r2SCAN run on hexagonal Sc-Al compound ScAl2 (No. 194) finished: ab-plane electron-phonon resistivity at room temperature = 16.91 μΩ-cm, e-ph resistivity at room temperature (I ∥ c) = 15.26 μΩ-cm, electron-phonon coupling strength λ = 0.247, electronic MFP λe (T = 300 K) = 9.535 nm
HSE06 run on hexagonal La2InCuSi2 (lanthanum indium copper silicide) (No. 187) (remark: without LO-TO splitting) finished: highest phonon wavenumber at q = 0 (without LO–TO splitting) = 374 cm⁻¹
HSE06 run on MnBeZn2O4 (I-42m), on the lattice of MgBeZn2O4 finished: average distance from each atom to its closest neighbor = 1.774 angstrom, mean bond length between the Mn site and its 4 nearest neighbours = 2.033 angstrom
rev-vdW-DF2 run on monoclinic AsP5 (No. 8) (remark: without LO-TO splitting) finished: highest phonon wavenumber at q = 0 (without LO–TO splitting) = 453 cm⁻¹
optB88-vdW run on orthorhombic Ca-La-Rh-Ni compound CaLaRhNi (No. 38) finished: theoretical energy band gap = 0.00 eV
rigid-ion Morse (force field) run on high-temperature hexagonal barium monoaluminate, +0.75% uniaxial strain along [1-100] (remark: without LO-TO splitting) finished: highest phonon wavenumber at q = 0 (without LO–TO splitting) = 909 cm⁻¹
MS2 run on tetragonal Ca3W2N6 (calcium tungsten nitride) (No. 139), -3.6% biaxial strain in the (001) plane finished: electronic DOS in a window of about ±0.4 eV centered on the Fermi energy = 0.101 states/eV per atom
HSE06 run on tetragonal Mo-Ti-Al compound MoTiAl2 (No. 123) (remark: doubtful: differences from other cells or methods may come from unequal k-meshes, smearings or other settings; without LO-TO splitting) finished: highest phonon wavenumber at q = 0 (without LO–TO splitting) = 360 cm⁻¹